Calculated properties

- La$_2$Pd$_2$O$_5$ (P4$_2$/m), antisite La on the Pd sublattice: r2SCAN with HSE06 band edges (remark: further charges may be stable) ε(+/0) − E$_v$ 2.08 eV, E$_c$ − ε(+/0) 0.79 eV
- alpha-Si$_3$N$_4$ (P31c), P at the Si position, Wyck. 6c, x/a = 0.09, y/b = 0.83, z/c = 0.29: r2SCAN with HSE06 band edges (remark: further charges may be stable) PL band width W(300 K) for hole capture by the -1 state 0.93 eV
- Tl$_2$SiS$_3$ (P$\bar{1}$), N at the S position, 2i site at (0.48, 0.75, 1.0): r2SCAN+rVV10 with HSE06 band edges (remark: further charges may be stable) unpaired electron count at charge 0 1, unpaired electron count at charge -1 0.00
- AlNb$_4$Te$_4$Se$_4$ (111) (F$\bar{4}$3m), terminated by Nb over 3 Se and, on the other side, terminated by Al over Se: r2SCAN+rVV10 mean specific surface energy 0.67 J/m², mean direction-averaged surface stress (tensile positive) 0.1 N/m
- TaH (001) (Cccm), terminated by H over Ta: r2SCAN meta-GGA vacuum work function 4.0 eV
- ordered Hf$_{0.8}$Ti$_{0.2}$C (110) (I4/m), terminated by HfC over HfC: r2SCAN meta-GGA vacuum work function 3.8 eV
- ScInTe$_3$ (Cmc2$_1$), Sc-site vacancy: r2SCAN+rVV10 with HSE06 band edges (remark: further charges may be stable) no-phonon line energy for electron trapping by the defect in charge state -1 0.64 eV, lattice reorganization energy λ (e⁻ capture, initial q = -1) 0.48 eV, average vibrational quantum for electron capture by a centre of charge -1 13 meV, classical energy barrier to non-radiative electron capture by the defect in charge state -1 0.01 eV
- Cu$_2$Cd$_{0.25}$Mn$_{0.75}$SiS$_4$ (Pmn2$_1$), random mixed crystal: HSE06 hybrid DFT theoretical energy gap 2.8 eV
- Zn2GaPN4 (I-4), N vacancy, in equilibrium with the phases into which the crystal would decompose: r2SCAN with HSE06 band edges (remark: further charges may be stable) E$_{form}$ (E$_F$ at midgap) 2.30 eV
- Cu2HgSiSe3S (Cm), Si vacancy, in the growth that favours it most: r2SCAN with HSE06 band edges E$_{form}$ (E$_F$ at midgap) 3.23 eV
- PrRu₂P₂(0 0 1) (#139), P termination above 2 Ru and, on the other side, Pr termination above P: r2SCAN meta-GGA mean specific surface energy 1.10 J/m², mean direction-averaged surface stress (tensile positive) 0.1 N/m
- ordered ZnTe$_{0.8}$S$_{0.2}$ (010) (Imm2), terminated by Te over Zn and ZnS, from the bulk band edges: HSE06 hybrid DFT electron affinity (EA) 3.6 eV
- CoCr$_2$Se$_4$ (100) (C2/m), terminated by half a plane of Co over Se: r2SCAN meta-GGA surface relaxation Δz of the outer Co atoms (relative to the slab center, outward positive) -0.46 Å
- rhombohedral B$_{13}$C$_2$ (0001), terminated by 3 B over C: r2SCAN meta-GGA surface energy per unit area 3.4 J/m²
- Sr$_6$SeS$_5$ (C2/m), La at the Sr position, 4i site at (0.25, 0, 0.75): r2SCAN+rVV10 with HSE06 band edges ε(+/0) − E$_v$ 3.30 eV, E$_c$ − ε(+/0) 0.05 eV
- brannerite-type MgV2O6 (C2/m), (20-1) surface, ending in O over V: r2SCAN meta-GGA surface energy per unit area 0.8 J/m²